compound & symmetry & case & method & result \\
\hline
Ge1 Li1 Na1 O6 Te1 & R3, no. 146 & - & HSE06 & calculated minimum direct energy gap 5.392 eV; harmonic mean of the directional hole effective masses 4.578 m₀ \\
C₂H₃P & Cmc2₁, no. 36 & pressurized to 1.5 GPa & DD-r2SCANH & calculated minimum direct energy gap 5.463 eV \\